Simulation summary

| compound | space group | case | method | remark | result |
|---|---|---|---|---|---|
| WMoS4 | Cmm2 | Mo monovacancy (V(Mo)) | r²SCAN+rVV10 with HSE06 band edges | further charges may be stable | no. of unpaired e⁻ (charge 0) 0.00; no. of unpaired e⁻ (charge -1) 1; no. of unpaired e⁻ (charge -3) 1 |
| PZT 20/80 | Cmm2 | substitutional Bi impurity at the Pb site (Bi(Pb)), 4e Wyckoff site, (x, y, z) = (0, 0.2, -0.01) | r²SCAN with HSE06 band edges | further charges may be stable | no. of unpaired e⁻ (charge +1) 0.00; no. of unpaired e⁻ (charge 0) 1 |
| P4ON6 | Pnnm | C on N's site, site 4g at 0.1 0.14 0 | r²SCAN with HSE06 band edges | further charges may be stable | no. of unpaired e⁻ (charge 0) 1; no. of unpaired e⁻ (charge -1) 0.00 |
| β-barium pentafluoroaluminate | - | F self-interstitial (F(i)) | r²SCAN with HSE06 band edges | - | no. of unpaired e⁻ (charge +1) 0.00; no. of unpaired e⁻ (charge 0) 1; no. of unpaired e⁻ (charge -1) 0.00 |
| rock-salt RbH | Fm-3m | H vacancy | r²SCAN+rVV10 with HSE06 band edges | - | no. of unpaired e⁻ (charge +1) 0.00; no. of unpaired e⁻ (charge 0) 1 |
| CdZn4Te4Se | Imm2 | Cd vacancy | r²SCAN+rVV10 with HSE06 band edges | further charges may be stable | no. of unpaired e⁻ (charge -1) 1; no. of unpaired e⁻ (charge -2) 0.00 |
| Se2S | C2 | substitutional As impurity at the S site (As(S)) | r²SCAN+rVV10 with HSE06 band edges | - | no. of unpaired e⁻ (charge 0) 1; no. of unpaired e⁻ (charge -1) 0.00 |
| Al4SiO8 | C2/m | O self-interstitial (O(i)) | r²SCAN with HSE06 band edges | - | no. of unpaired e⁻ (charge +1) 1; no. of unpaired e⁻ (charge 0) 0.00; no. of unpaired e⁻ (charge -2) 0.00 |
| strontium fluorovanadate | P6_3/m | O antisite on the F site (O(F)) | r²SCAN with HSE06 band edges | further charges may be stable | no. of unpaired e⁻ (charge +1) 0.00; no. of unpaired e⁻ (charge 0) 1; no. of unpaired e⁻ (charge -1) 0.00 |
| Fr4ReN3 | C2/c | N monovacancy (V(N)), 4e Wyckoff site, (x, y, z) = (0, 0.85, 0.25) | r²SCAN+rVV10 with HSE06 band edges | The perfect crystal gains by a distortion that a defect or a carrier set off in another calculation, so it is probably unstable at 0 K, and these numbers are for the undistorted form | no. of unpaired e⁻ (charge +2) 1; no. of unpaired e⁻ (charge +1) 2; no. of unpaired e⁻ (charge 0) 1 |
| Mg2Si | Fm-3m | N on Si's site | r²SCAN with HSE06 band edges | - | no. of unpaired e⁻ (charge +1) 0.00; no. of unpaired e⁻ (charge 0) 1 |
| Cu2InBSe4 | I-4 | Se antisite on the In site (Se(In)) | r²SCAN with HSE06 band edges | - | no. of unpaired e⁻ (charge +1) 0.00; no. of unpaired e⁻ (charge 0) 1; no. of unpaired e⁻ (charge -1) 0.00; no. of unpaired e⁻ (charge -2) 1 |
| magnesium metagermanate | Pbca | substitutional Cl impurity at the O site (Cl(O)), Wyck. 8c, x/a = 0.03, y/b = 0.69, z/c = 0.49 | r²SCAN with HSE06 band edges | - | no. of unpaired e⁻ (charge +1) 0.00; no. of unpaired e⁻ (charge 0) 1; no. of unpaired e⁻ (charge -1) 0.00 |
| Mg2CdSe3 | Cc | interstitial Se | r²SCAN+rVV10 with HSE06 band edges | - | no. of unpaired e⁻ (charge +2) 0.00; no. of unpaired e⁻ (charge +1) 1; no. of unpaired e⁻ (charge 0) 0.00; no. of unpaired e⁻ (charge -1) 1 |
| delafossite AgScO2 | - | Sc monovacancy (V(Sc)) | r²SCAN with HSE06 band edges | further charges may be stable | no. of unpaired e⁻ (charge -2) 1; no. of unpaired e⁻ (charge -3) 0.00 |
| Cu2MgSiSe4 | Pmn2_1 | substitutional Al impurity at the Mg site (Al(Mg)) | r²SCAN with HSE06 band edges | - | no. of unpaired e⁻ (charge +1) 0.00; no. of unpaired e⁻ (charge 0) 1; no. of unpaired e⁻ (charge -1) 0.00 |